Simulation summary

Crystal; Symmetry; System; Method; Result
LaY2Cu; P4/mmm; -; SevenNet-0 (machine-learned potential); lowest optical phonon at the zone centre (negative if imaginary) 38.54 cm⁻¹
B3 BeS; -; -2% uniaxial strain along [001]; r2SCAN; "energy relative to the unstrained cell 2.323 meV/atom; uniaxial stress, positive in tension -2.478 GPa"
chalcopyrite ZnGeP₂; -; -1.5% biaxial strain in the (001) plane, other dimensions held; r2SCAN; "energy relative to the unstrained cell 5.598 meV/atom; mean in-plane stress, positive in tension -3.109 GPa"
Al5P3Bi2; R3m; -; r²SCAN+D4; volume 24.4 Å³ per atom
RbKNa₂SeS; Imm2, orthorhombic; -; PBEsol; volume 27.9 Å³ per atom
GaAlNSb; Pmc2₁, orthorhombic; -; MS2; density of states within about 0.2 eV of the Fermi level 0.183 states/eV per atom
Cs₃Rb₂CuSb₂; R3̄m, rhombohedral; +3% shear strain between [0001] and [11-20]; r2SCAN; "mean distance to the nearest neighbour 3.291 Å; shortest distance from Cs to its first shell of neighbours 3.707 Å; longest distance from Cs to its first shell of neighbours 4.614 Å"
K2TaRuO6; Fm-3m; -; TPSS; magnetic moment 0.21 μB per atom